At the LDA level, IrGaO4 (iridium gallium oxide) in Cmmm, #65 shows a density of states within about 0.4 eV of the Fermi level of 0.521 states/eV per atom.